Simulation summary

1. YNi4Sn (Cmmm): HSE06 density of states within about 0.2 eV of the Fermi energy 0.507 states/eV per atom
2. Ba2Pb2P2O (#139): WC density of states within about 0.2 eV of the Fermi energy 0.159 states/eV per atom